DFT results

r2SCAN+rVV10 predicts that an aluminum atom occupying a zinc lattice site (Al_Zn) in ordered Mg0.5Zn0.5Se (space group P-4m2) (alloy with ordered site occupancies) has a QTAIM charge of the Al atom with the defect in the +1 charge state of 2.26 e.
r2SCAN+rVV10 gives a top Al atom (originally bonded to 5 F) carrying 1 Br (the surface has 1 F fewer) on α-AlF3(11-20) (A = 1.39 nm² per surface cell) a net Bader charge on the Al atom of 2.59 e, an outward displacement of the Al atom of 0.00 Å, a shortest surface bond of the Al atom of 1.76 Å and a number of bonds anchoring the aluminum atom to the surface that remain of 4.
r2SCAN+rVV10 gives a neutral Al atom on In's site in clean InP(110) surface (lateral cell area of 1.47 nm²) a QTAIM charge of the Al atom in the top atomic layer of 2.07 e, a Bader atomic charge of Al in layer 2 of 2.18 e, a Bader charge of the Al atom in the third atomic layer of 2.19 e, a net atomic charge of Al from Bader analysis, fourth atomic layer of 2.19 e and a Bader charge of the Al atom in the sixth atomic layer of 2.19 e.
r2SCAN+rVV10 gives an aluminum atom occupying an antimony lattice site (Al_Sb) in stibnite antimony(III) sulfide (space group Pnma) (Wyckoff 4c, CN = 5 (S), d_avg = 2.70 Å) a QTAIM charge of the Al atom with the defect in the 0 charge state of 2.35 e and a QTAIM charge of the Al atom with the defect in the -2 charge state of 2.36 e.